[WC] Nb4TiN5 (space group Amm2) (remark: doubtful: it includes the strain energy of another functional's geometry): formation energy = -1.39 eV/atom
[PET-OMat-S (machine-learned potential)] Hg6SSe5 (space group P3m1, trigonal): formation energy = -0.18 eV/atom
[DFT-PBEsol] LaAgSSe (space group R-3m): formation energy = -1.36 eV/atom
[WC] ordered HgS0.25Se0.25Te0.5 (space group I-42m, tetragonal) (remark: doubtful: it includes the strain energy of another functional's geometry): formation energy = -0.16 eV/atom
[PET-OMat-S (machine-learned potential)] IrPtNiSi3 (space group R3m, rhombohedral): formation energy = -0.42 eV/atom
[RPA@r2SCAN] PdO2 (space group P-3m1): formation energy = -0.37 eV/atom
[DFT-r2SCAN] Ge2TeSe6 (space group C2/m, monoclinic) (remark: doubtful: it includes the strain energy of another functional's geometry): formation energy = -0.09 eV/atom
[DFT-HSE06] In4B2As3Sb3 (space group P3m1, trigonal) (remark: doubtful: it includes the strain energy of another functional's geometry): formation energy = 0.27 eV/atom
[DFT-r2SCAN] Mg3SOSe (space group Cc, monoclinic): formation energy = -1.87 eV/atom
[DFT-HSE06] LuInS2 (space group P63/mmc): formation energy = -1.53 eV/atom
[DFT-r2SCAN] Na2HgF5 (space group P4/mmm, tetragonal): formation energy = -1.85 eV/atom
[DFT-PBEsol] HgPb4S5 (space group R-3m, rhombohedral): formation energy = -0.44 eV/atom
[optPBE-vdW] ordered CuBS0.5Te1.5 (space group C2, monoclinic): formation energy = 0.04 eV/atom
[PET-OMat-S (machine-learned potential)] MgCoNi2C (space group P4/mmm, tetragonal): formation energy = -0.15 eV/atom
[DFT-HSE06] Hf2AlC MAX phase: formation energy = -0.79 eV/atom
[DFT-PBEsol] ordered In0.5Al0.5Sn (space group P4/mmm, tetragonal): formation energy = 0.06 eV/atom
[DFT-PBEsol] Zr5TaSi4 (space group P4/m, tetragonal): formation energy = -0.93 eV/atom
[r2SCAN+D3(BJ)] Rb2HfClBr5 (space group I4mm, tetragonal): formation energy = -2.11 eV/atom
[DFT (LDA)] HfVO4 (space group I4_1md, tetragonal) (remark: doubtful: it includes the strain energy of another functional's geometry): formation energy = -3.33 eV/atom
[DFT-HSE06] Ba2ScRuO6 (space group Fm-3m, cubic) (remark: not the ground state): formation energy = -2.58 eV/atom
[DFT-HSE06] Ga2AlN2Sb (space group Cm, monoclinic): formation energy = -0.32 eV/atom
[r2SCAN-L] Ta3ZrN4 (space group P-6m2, hexagonal): formation energy = -1.32 eV/atom
[DFT-HSE06] ordered Cd0.75Zn0.25S0.75Te0.25 (space group Pm, monoclinic): formation energy = -0.75 eV/atom
[DFT-HSE06] Ti3Ru (space group Fm-3m) (remark: doubtful: the cells may be in different spin or electronic states, so their differences needn't come from the stated change): formation energy = -0.28 eV/atom
[TPSS] Sc2PdAg (space group Fm-3m): formation energy = -0.55 eV/atom
[DFT-PBEsol] BSi2P (space group I-42d, tetragonal): formation energy = -0.18 eV/atom
[DFT-r2SCAN] CaNiGa6 (space group P4/mmm, tetragonal): formation energy = -0.40 eV/atom
[DFT-r2SCAN] AgIn3P2Te2 (space group P-4m2): formation energy = -0.35 eV/atom
[DFT-HSE06] AgCu2Al (space group Pmm2, orthorhombic) (remark: doubtful: it includes the strain energy of another functional's geometry): formation energy = -0.07 eV/atom
[rev-vdW-DF2] ordered Sn0.125Ge0.625Si0.25 (space group I-4, tetragonal): formation energy = 0.05 eV/atom
[MS1] ZrPtIn (space group F-43m, cubic): formation energy = -0.85 eV/atom
[optB86b-vdW] BaSrCu2Sb2 (space group Imm2) (remark: doubtful: it includes the strain energy of another functional's geometry): formation energy = -0.73 eV/atom